Within HSE06, an O vacancy next to 2 substitutional N on 2 neighboring O sites, near the interface of amorphous HfO2 on amorphous In3GaZn2O8 (0.1 Å into the a-HfO2 from interface 1) (remark: one site in one model; one charge is only metastable; the glass itself may hold the carrier; the defect moves or rebonds away from this site; a nearby site is lower; a lower state of another sort isn't counted; includes a wider rearrangement of the stack; this method missed its lab check) is found to have a defect level (+3/+2) above E_V of a-In3GaZn2O8 of 2.44 eV.
Within HISS, an O vacancy near the interface of amorphous Al2O3 on amorphous In3GaZn2O8 (1.3 Å into the amorphous Al2O3 from interface 1) (remark: one site in one model; one charge is only metastable; a nearby site is lower; a lower state of another sort isn't counted; a lower structure may be missing; the same calculation in HSE06 missed its lab check) is found to have a defect level (+2/+1) above E_V of a-In3GaZn2O8 of 4.09 eV and a defect level (+2/0) above E_V of a-In3GaZn2O8 of 3.73 eV.